First-principles data

With r²SCAN+rVV10, we obtain for orthorhombic Cl₂FY (No. 71) a mean Bader effective charge QB of Y of 2.28 e, a mean Bader effective charge QB of Cl of -0.74 e and a mean Bader effective charge QB of F of -0.81 e. Calculations on tetragonal Fe₃HfTa₂ (No. 123) with r2SCAN meta-GGA yield a saturation magnetic polarisation Js of 0.16 T and a spin polarization of the density of states at the Fermi level of 7 %.